First-principles data

- Ge3Si2C (P3m1), Ga substituting for Si (next to 4 Ge), 1 in 8: PBEsol density of states within about 0.4 eV of the Fermi level 0.179 states/eV per atom
- BeGeAs2 (P3m1), neutral H interstitial, 36-atom cell: PBE density of states within about 0.4 eV of the Fermi level 0.108 states/eV per atom